Ag4H3F in I4/mmm was studied in r²SCAN+SOC, where its energy of formation equals -0.04 eV/atom.
ZrSiC2 in P63mc was studied in LDA, where its mean electron mass equals 0.20 m_e.
ordered Sr2LaAl0.5In0.5O in I4/mmm was studied in PBEsol, where its volume equals 26.1 Å³/atom.
Within LDA, YPd in Cmcm is found to have a volume of 20.8 Å³/atom.
Within PBEsol, Al3P2Bi in P-4m2 is found to have a volume of 23.7 Å³/atom.
Within PET-OMat-S (machine-learned potential), SnNiGe in F-43m is found to have a longitudinal speed of sound in a polycrystal of 3.850 km/s, a transverse speed of sound in a polycrystal of 1.435 km/s and an elastic Debye temperature of 184.2 K.
Within HISS, MgPb3Sn2Se6 in P3m1 is found to have a volume of 27.0 Å³/atom.
Within PET-MAD-S 1.6 (machine-learned potential), ordered Na0.5Li1.5SrS2 in Cm is found to have a shear modulus (Hill average) of 28.05 GPa, a Young's modulus (Hill average) of 69.70 GPa, a Poisson's ratio (Hill average) of 0.242, a longitudinal speed of sound in a polycrystal of 5.551 km/s, a transverse speed of sound in a polycrystal of 3.237 km/s and an elastic Debye temperature of 384.2 K.
Within SG4, RuV5 in Cmmm ((100) biaxial strain, ε = +1.5%) is found to have a volume of 13.1 Å³/atom.
Within PET-OMAD-S (machine-learned potential), SrLaKSSe2 in Cmcm (remark: without LO-TO splitting) is found to have a top optical phonon of 215 cm-1.
Ta2Cu in I4/mmm (on the lattice of Ta2Pt) was studied in N12, where its lowest optical phonon at the zone centre (negative if imaginary) equals 95.17 cm⁻¹.
Within r2SCAN, ScPdIn5 in P4/mmm is found to have an energy of formation of -0.43 eV/atom.
Sr2TiRuO6 in Fm-3m was studied in MACE-MPA-0 (machine-learned potential), where its shear modulus (Hill average) equals 68.68 GPa, its Young's modulus (Hill average) equals 180.4 GPa, its highest zone-centre vibration of the computed cell equals 714.1 cm⁻¹, its Poisson's ratio (Hill average) equals 0.313, its longitudinal speed of sound in a polycrystal equals 6.725 km/s and its transverse speed of sound in a polycrystal equals 3.507 km/s.
Ni4Pd3Cu in R-3m was studied in MACE-MPA-0 (machine-learned potential), where its elastic constant C44 equals 65.92 GPa, its highest zone-centre vibration of the computed cell equals 274.0 cm⁻¹, its energy of mixing from PdNi and CuNi in the R-3m structure equals 0.866 meV/atom, its Poisson's ratio (Hill average) equals 0.314, its longitudinal speed of sound in a polycrystal equals 5.207 km/s and its transverse speed of sound in a polycrystal equals 2.713 km/s.
TiSc2O5 in Cmc21 was studied in r2SCAN, where its energy of formation equals -3.56 eV/atom.
Within MACE-MPA-0 (machine-learned potential), Al3In4P2Sb5 in R3m (in the In4Al3As2Sb5 lattice) (remark: without LO-TO splitting) is found to have a top optical phonon of 365 cm-1.
Within PET-OMAD-S (machine-learned potential), ordered Sn0.125Ge0.125Si0.75 in Pmm2 (under 3 GPa pressure) (remark: without LO-TO splitting) is found to have a top optical phonon of 495 cm-1.
SrHOI in P63mc (under 1.5 GPa pressure) was studied in r2SCAN, where its lowest optical phonon at the zone centre (negative if imaginary) equals 32.01 cm⁻¹, its mean electronic relative permittivity equals 3.331, its long-wavelength refractive index (mean over directions) equals 1.825 and its birefringence (extraordinary less ordinary index) equals -0.007.
Within PET-OMat-S (machine-learned potential), LaLuNiCu in Amm2 (remark: without LO-TO splitting) is found to have a top optical phonon of 160 cm-1.
Within r2SCAN, ScCaSe2 in R-3m is found to have a density of states within about 0.2 eV of the Fermi level of 0.488 states/eV per atom, a mean Fermi velocity of 4.618 10⁵ m/s, a Drude plasma energy (mean over directions) of 3.961 eV, a Drude plasma energy (in the basal plane) of 4.304 eV, a Drude plasma energy (along c) of 3.165 eV and a resistivity times mean free path, ρλ (mean over directions) of 17.42 10⁻¹⁶ Ω m².
RuVF6 in R-3 was studied in PBEsol, where its bulk modulus equals 36 GPa.
SnAu2MgCa in F222 was studied in PBEsol, where its volume equals 22.6 Å³/atom.
B27 titanium monosilicide ((001) biaxial strain, ε = +0.5%) was studied in r2SCAN, where its density of states within about 0.2 eV of the Fermi level equals 0.275 states/eV per atom, its energy relative to the unstrained cell equals 0.734 meV/atom and its mean in-plane stress, positive in tension equals 1.637 GPa.
K4Pd2S5O in Cm was studied in PBEsol, where its volume equals 21.2 Å³/atom.
Ca2CdZnSe4 in R3m was studied in r2SCAN, where its calculated smallest direct gap equals 1.667 eV.
Al3N2As in Cm was studied in r2SCAN, where its density equals 3.652 g/cm³, its mean distance to the nearest neighbour equals 1.990 Å, its lattice constant a equals 17.58 Å, its lattice constant b equals 3.378 Å, its lattice constant c equals 5.948 Å and its β of the conventional cell equals 108.7 °.
Within PBEsol, Tl2CdSnTe3Se in Cm is found to have a lowest optical phonon at the zone centre (negative if imaginary) of 17.19 cm⁻¹.
PdNO2Br6 in Cmmm (under 1.5 GPa pressure) was studied in PBEsol, where its density of states within about 0.2 eV of the Fermi level equals 0.784 states/eV per atom.
Within r2SCAN, D019 Ir3Mo (remark: without LO-TO splitting) is found to have a top optical phonon of 216 cm-1.
CuNaF2 in R-3m was studied in mBEEF (remark: doubtful), where its hole mass (harmonic mean over directions) equals 6.621 m_e.
GaCo2LiSe4 in I-42m was studied in PBEsol (remark: without LO-TO splitting), where its top optical phonon equals 384 cm-1.
ordered Zr0.5Ti0.5O in P321 was studied in r2SCAN, where its density equals 6.096 g/cm³, its mean distance to the nearest neighbour equals 2.100 Å, its lattice constant a equals 5.147 Å, its lattice constant c equals 6.094 Å, its mean distance from Ti to its 3 nearest neighbours equals 2.129 Å and its mean distance from Zr to its 3 nearest neighbours equals 2.159 Å.